## the reaction Ni(tmeda)(C2H5)Cl* + H* → Ni(tmeda)Cl* + C2H6* on Al-terminated NiAl(100), tmeda: tetramethylethylenediamine
harmonic transition-state theory on rev-vdW-DF2 results
remark: this method missed its lab check on barriers; a bond is so stretched that an adsorbate may be little more than its pieces; a pose with a barely broken bond is lower; an earlier saddle may be higher
log10 of the forward rate constant in s⁻¹ (200 °C, per site at unit coverages): 13.0
log10 of the forward rate constant in s⁻¹ (300 °C, per site at unit coverages): 13.1
log10 of the forward rate constant in s⁻¹ (400 °C, per site at unit coverages): 13.1

## the reaction Ni(CO)2* → Ni(CO)* + CO* on Al-terminated Ni2Al3(10-11)
harmonic transition-state theory on rev-vdW-DF2 results
remark: this method missed its lab check on barriers
log10 of the forward rate constant in s⁻¹ (200 °C): 4.0
log10 of the forward rate constant in s⁻¹ (300 °C): 5.5
log10 of the forward rate constant in s⁻¹ (400 °C): 6.6
log10 of the backward rate constant in s⁻¹ (300 °C, per site at unit coverages): 8.6

## the reaction Hf(NH2)Br3* → Hf(HBr)(NH)Br2* on Hf/N-terminated HfN(100)
harmonic transition-state theory on rev-vdW-DF2 results
remark: this method missed its lab check on barriers
log10 of the forward rate constant in s⁻¹ (200 °C): -16.6
log10 of the forward rate constant in s⁻¹ (300 °C): -11.1
log10 of the forward rate constant in s⁻¹ (400 °C): -7.2
log10 of the backward rate constant in s⁻¹ (300 °C): 10.8

## reaction Ti(N(CH3)2)2Cl2* → Ti(CH3NCH2)(N(CH3)2)Cl2* + H* on Al-terminated γ-TiAl(110) precovered with 5.8 C2H5 per nm², slab area 1.37 × 10⁻¹⁴ cm² per cell
harmonic transition-state theory on r2SCAN+rVV10//rev-vdW-DF2 results
remark: the same calculation in rev-vdW-DF2 missed its lab check on clean surfaces' barriers; the surface itself rearranges; the energy of spin polarization is rev-vdW-DF2's; may include a further rebuilding of the surface; the slab's lower magnetic state isn't used; may be too fast, as any rise to the separated fragments isn't counted
log10 of the forward rate constant in s⁻¹ (200 °C): -8.6
log10 of the forward rate constant in s⁻¹ (300 °C): -5.0
log10 of the forward rate constant in s⁻¹ (400 °C): -2.4
log10 of the reaction probability per collision from the gas (300 °C, if the layer doesn't block it): -17.8

## the reaction SiH3CH3* → CH3* + SiH3* on Ni/Si-terminated NiSi(111) precovered with 1.9 (EtCp) per nm², 1.54 nm² cell
harmonic transition-state theory on optB88-vdW//rev-vdW-DF2 results
remark: the same calculation in rev-vdW-DF2 missed its lab check on clean surfaces' barriers; only an estimate, as no saddle converged
log10 of the forward rate constant in s⁻¹ (200 °C): 1.3
log10 of the forward rate constant in s⁻¹ (300 °C): 3.1
log10 of the forward rate constant in s⁻¹ (400 °C): 4.3
log10 of the backward rate constant in s⁻¹ (300 °C, per site at unit coverages): -8.1
log10 of the reaction probability per collision from the gas (300 °C, if the layer doesn't block it): -10.1

## HCOOH(ads) → HCO(ads) + OH(ads) on EtCp-precovered Ir(111) (1.9 (EtCp) per nm²), slab area 1.61 × 10⁻¹⁴ cm² per cell
harmonic transition-state theory on RPBE//rev-vdW-DF2 results
log10 of the forward rate constant in s⁻¹ (200 °C): 1.0
log10 of the forward rate constant in s⁻¹ (300 °C): 2.6
log10 of the forward rate constant in s⁻¹ (400 °C): 3.7
log10 of the backward rate constant in s⁻¹ (300 °C, per site at unit coverages): 9.6

## decomposition of adsorbed Rh(acac)3 to adsorbed Rh(acac)2 and adsorbed acetylacetonate on the rhodium (111) surface precovered with 23.5 boron atoms per square nanometer, 1.57 nm² cell, acac: acetylacetonate
harmonic transition-state theory on r2SCAN+rVV10//rev-vdW-DF2 results
remark: the same calculation in rev-vdW-DF2 missed its lab check on clean surfaces' barriers; the surface itself rearranges; the layer has a lower arrangement that the search missed; the energy of spin polarization is rev-vdW-DF2's; the search may have missed a lower arrangement of the layer; DFT didn't follow the whole path; the slab's lower magnetic state isn't used; may be too fast, as any rise to the separated fragments isn't counted
log10 of the forward rate constant in s⁻¹ (200 °C): 1.2
log10 of the forward rate constant in s⁻¹ (300 °C): 3.2
log10 of the forward rate constant in s⁻¹ (400 °C): 4.7

## reaction Al(CH3CH(CH2)CH3)(hfac)* → Al(CH3CH(CH2)CH3)* + hfac* on Al/Cu-terminated η2-CuAl(001) (axes b < c < a), hfac: hexafluoroacetylacetonate
harmonic transition-state theory on rev-vdW-DF2 results
remark: this method missed its lab check on barriers; a lower path, on which other bonds change too, may exist; further bonds break past the saddle
log10 of the forward rate constant in s⁻¹ (200 °C): -5.3
log10 of the forward rate constant in s⁻¹ (300 °C): -1.9
log10 of the forward rate constant in s⁻¹ (400 °C): 0.5
log10 of the backward rate constant in s⁻¹ (300 °C, per site at unit coverages): 7.9